Computed values

CuTcO4 (space group I41/a) was studied in r²SCAN+U, where its shear modulus G equals 17 GPa and its tensile modulus equals 43 GPa.
Within r2SCAN, Zr3Re5Be (space group R-3) is found to have a shear modulus G of 80 GPa and a tensile modulus of 216 GPa.
Al7 Mg4 Na15 O30 Sn4 (space group #5) was studied in r2SCAN, where its shear modulus G equals 86 GPa and its tensile modulus equals 211 GPa.
Within r²SCAN+U, high-pressure (VO)<sub>2</sub>P<sub>2</sub>O<sub>7</sub> is found to have a shear modulus G of 66 GPa and a tensile modulus of 152 GPa.
beta-NaVO<sub>3</sub> (space group #62) was studied in r2SCAN, where its shear modulus G equals 22 GPa and its tensile modulus equals 58 GPa.
Cl2 S1 Sc2 Se1 (space group #13) was studied in r²SCAN+D4, where its shear modulus G equals 20 GPa and its tensile modulus equals 49 GPa.
O5 Sb1 V1 (space group #19) was studied in r²SCAN+U+rVV10, where its shear modulus G equals 33 GPa and its tensile modulus equals 81 GPa.
intermetallic Sc<sub>5</sub>In<sub>7</sub>Sn<sub>8</sub> (space group #83) was studied in r2SCAN, where its shear modulus G equals 13 GPa and its tensile modulus equals 36 GPa.